First-principles data

| Compound | Case | Functional | Remark | Bader charge of C (ground state) [e] | Bader charge of C (with the core hole, counting its charge) [e] | Adsorbate's gain of Bader electrons with the core hole (which overstates the charge transfer) |
|---|---|---|---|---|---|---|
| (101)-oriented α-cristobalite SiO2 with a single-silanol surface concentration of 4.9 × 10¹⁴ cm⁻² | C atom (in CH3; bonded to 3 H, and to O of the surface) of reacted CH2 (turned into CH3 (with H from the slab, on O)), 0.61 nm⁻² coverage | r2SCAN on r2SCAN+rVV10 geometries | other products may be lower | 0.50 | -0.58 | 0.59 |